First-principles data

Q: What does HSE12s give for the (010) surface of Fe5Sn (C2/m) (8.2 Å film)?
A: The calculated band gap is 0.0 eV.

Q: What does HSE06+D3(BJ) give for a sheet of TaMoS4 (Pc) (2 layers)?
A: The calculated band gap is 0.0 eV.

Q: What does r2SCAN+D4 give for monoclinic Ga6 Se1 Te5 (Cm, No. 8)?
A: The calculated band gap is 1.2 eV.

Task: estimate the r2SCAN result for monoclinic Ge5 Si1 Ti3 (C2, No. 5).
Answer: calculated band gap 0.0 eV

Q: What does HSE06 give for a cubic Cu1 La1 Rh1 Y1(110) slab (F$\bar{4}$3m, No. 216) (film 12.3 angstroms in thickness)?
A: The calculated band gap is 0.0 eV.

Task: estimate the HISS result for an orthorhombic Cd2 Hg1 S2 Se1(100) slab (Cmc2$_1$, No. 36) (film 6.3 angstroms in thickness).
Answer: calculated band gap 2.7 eV

Q: What does HSE06 give for the (010) surface of La2PtSi2 (C2/m) (6.4 Å film)?
A: The calculated band gap is 0.0 eV.

Q: What does HSE12 give for the (100) surface of Fr2NbSeBr5 (I4mm) (11.3 Å film)?
A: The calculated band gap is 2.7 eV.

Task: estimate the HISS+SOC result for the (11-20) surface of Cs2SiH6 (P-3m1) (5.7 Å film).
Answer: calculated band gap 2.9 eV

Q: What does HSE06 give for the (001) surface of ScAu8Ga2 (C2/m) (6.5 Å film)?
A: The calculated band gap is 0.0 eV.

Q: What does HSE06 give for an orthorhombic As1 Ca2 Mg1 P1(010) slab (Cmc2$_1$, No. 36) (film 7.9 angstroms in thickness)?
A: The calculated band gap is 1.6 eV.

Q: What does PBEsol give for a tetragonal Nb1 Pd8(100) slab (I4/mmm, No. 139) (film 16.5 angstroms in thickness)?
A: The calculated band gap is 0.0 eV.

Task: estimate the HSE06 result for a rhombohedral Cd1 Ga1 Sb1 Se1(11$\bar{2}$0) slab (R3m, No. 160) (film 10.8 angstroms in thickness).
Answer: calculated band gap 1.7 eV

Q: What does LDA give for In2GaAlO6 (R-3)?
A: The calculated band gap is 1.9 eV.

Task: estimate the evGW0@r2SCAN result for the (010) surface of GeSiO4 (Cmmm) (9.2 Å film).
Answer: calculated band gap 5.9 eV

Q: What does LDA give for the (100) surface of Cu5In (Cmmm) (7.6 Å film)?
A: The calculated band gap is 0.0 eV.